Bi2Si3S9 (P63/m) by LAK (remark: doubtful: it includes the strain energy of another functional's geometry) → formation energy -0.6 eV/atom
LaY2In (I-4m2) by MACE-MPA-0 (machine-learned potential) → formation energy -0.3 eV/atom
In3AlSb3As (Pm) by DFT (PBEsol) → formation energy -0.1 eV/atom
ZrFeRhGa (F-43m) by rMS-RPBEl (remark: doubtful: it includes the strain energy of another functional's geometry) → formation energy -0.6 eV/atom
NiPt3O8 (P-3m1) by rev-vdW-DF2 → formation energy -0.7 eV/atom
Cr2AlInSe6 (Cm) by vdW-DF-cx (remark: doubtful: it includes the strain energy of another functional's geometry) → formation energy -0.6 eV/atom
Sr2CaMg3 (P4/mmm) by DFT (PBEsol) → formation energy -0.1 eV/atom
TaSn2S4Se2 (Cm) by MS-PBEl (remark: doubtful: it includes the strain energy of another functional's geometry) → formation energy -0.4 eV/atom